{"formula": "Mg₂CaSb₂", "sg": "P3̄m1, no. 164", "case": "+1.5% biaxial strain parallel to (0001), zero out-of-plane strain", "xc": "PBEsol", "lowest ω_opt(Γ) (< 0 if imaginary) [cm-1]": 74.83}
{"formula": "AlGaNP", "sg": "Pmc2₁, no. 26", "xc": "SevenNet-l3i5 (machine-learned potential)", "lowest ω_opt(Γ) (< 0 if imaginary) [cm-1]": 81.74}
{"formula": "Ge3Si", "sg": "P3m1", "case": "-1.5% uniaxial strain along [0001], other dimensions held", "xc": "PBEsol", "lowest ω_opt(Γ) (< 0 if imaginary) [cm-1]": 49.12}
{"formula": "2H-CuGaO2", "sg": "P63/mmc", "case": "+3% biaxial strain in the (0001) plane", "xc": "PET-OMAD-S+D3(BJ) (machine-learned potential)", "lowest ω_opt(Γ) (< 0 if imaginary) [cm-1]": 43.08}
{"formula": "AlAgTe₂", "sg": "R3̄m, no. 166", "case": "constrained to the AuAlTe₂ lattice", "xc": "PBE", "lowest ω_opt(Γ) (< 0 if imaginary) [cm-1]": 58.93}
{"formula": "BaPbH6", "sg": "R-3m", "xc": "PBEsol", "lowest ω_opt(Γ) (< 0 if imaginary) [cm-1]": -193.9}
{"formula": "GaCaGeH", "sg": "P3m1, no. 156", "xc": "PET-OMat-S (machine-learned potential)", "lowest ω_opt(Γ) (< 0 if imaginary) [cm-1]": 141.2}
{"formula": "cubic Rb₂S", "case": "biaxial ε∥ = -1%, (001) plane", "xc": "PBE", "lowest ω_opt(Γ) (< 0 if imaginary) [cm-1]": 79.85, "ε∞ (isotropic average)": 3.193}
{"formula": "AlH3", "sg": "R-3c", "case": "-1.6% biaxial strain in the (0001) plane", "xc": "r2SCAN", "lowest ω_opt(Γ) (< 0 if imaginary) [cm-1]": 327.8}
{"formula": "AlHfC₂", "sg": "P4/mmm, no. 123", "xc": "PBEsol", "lowest ω_opt(Γ) (< 0 if imaginary) [cm-1]": 166.1}
{"formula": "PdIr₃", "sg": "Pm3̄m, no. 221", "xc": "PET-OMat-S (machine-learned potential)", "lowest ω_opt(Γ) (< 0 if imaginary) [cm-1]": 110.6}
{"formula": "ZnCdSeTe", "sg": "P3m1, no. 156", "xc": "Stillinger-Weber (force field)", "lowest ω_opt(Γ) (< 0 if imaginary) [cm-1]": 69.01}
{"formula": "NiCuSe₂", "sg": "P3m1, no. 156", "xc": "PET-OMat-S (machine-learned potential)", "lowest ω_opt(Γ) (< 0 if imaginary) [cm-1]": 45.56}
{"formula": "AgMgP", "sg": "Pnma, no. 62", "case": "biaxial ε∥ = +3%, (001) plane", "xc": "CHGNet 0.3.0+D3(BJ) (machine-learned potential)", "lowest ω_opt(Γ) (< 0 if imaginary) [cm-1]": -40.07}
{"formula": "PaNa₃F₈", "sg": "I4/mmm, no. 139", "case": "+2.4% uniaxial deformation along [001], cell otherwise fixed", "xc": "PBEsol", "lowest ω_opt(Γ) (< 0 if imaginary) [cm-1]": 36.07, "ε∞ (isotropic average)": 2.246, "n∞ (orientational average)": 1.499, "signed birefringence (nε − nω)": -0.011}
{"formula": "Pt₈GeSi₇", "sg": "Pm, no. 6", "xc": "MACE-MPA-0 (machine-learned potential)", "lowest ω_opt(Γ) (< 0 if imaginary) [cm-1]": 19.20}
{"formula": "InScN₂", "sg": "R3̄m, no. 166", "xc": "LDA", "lowest ω_opt(Γ) (< 0 if imaginary) [cm-1]": 137.5, "ε∞ (isotropic average)": 8.954}
{"formula": "SnSiC2", "sg": "R3m", "xc": "PET-OMAD-S (machine-learned potential)", "lowest ω_opt(Γ) (< 0 if imaginary) [cm-1]": 148.5}
{"formula": "neighborite (MgNaF₃)", "case": "biaxial ε∥ = +0.75%, (001) plane", "xc": "r2SCAN", "lowest ω_opt(Γ) (< 0 if imaginary) [cm-1]": 99.25, "ε∞ (isotropic average)": 1.900, "n∞ (orientational average)": 1.378, "experimental value": "unstrained MgNaF3 (neighborite, Pnma): refractive index = 1.364 (at 589 nm, mean index)"}
{"formula": "ZnCdSe₂", "sg": "R3m, no. 160", "case": "constrained to the CdZnS₂ lattice", "xc": "MACE-MPA-0 (machine-learned potential)", "lowest ω_opt(Γ) (< 0 if imaginary) [cm-1]": 22.30}
{"formula": "PtSe2", "case": "sheet, on the lattice of HfSe2", "xc": "r2SCAN", "lowest ω_opt(Γ) (< 0 if imaginary) [cm-1]": 175.5}
{"formula": "2H-GaAs", "case": "biaxial ε∥ = -0.75%, (0001) plane", "xc": "PET-OMAD-S (machine-learned potential)", "lowest ω_opt(Γ) (< 0 if imaginary) [cm-1]": 50.56}
{"formula": "B1 AgCl", "case": "biaxial ε∥ = +0.5%, (001) plane", "xc": "LDA", "lowest ω_opt(Γ) (< 0 if imaginary) [cm-1]": 123.7, "ε∞ (isotropic average)": 5.834, "n∞ (orientational average)": 2.416, "signed birefringence (nε − nω)": 0.018, "experimental value": "unstrained AgCl (NaCl type, Fm-3m): electronic permittivity = 4.01; unstrained AgCl (chlorargyrite, Fm-3m): refractive index = 2.07 (at 589 nm, cubic)"}
{"formula": "Ba3Mg2Ta3Sb10", "sg": "Amm2", "xc": "PET-MAD-S 1.6 (machine-learned potential)", "lowest ω_opt(Γ) (< 0 if imaginary) [cm-1]": -70.54}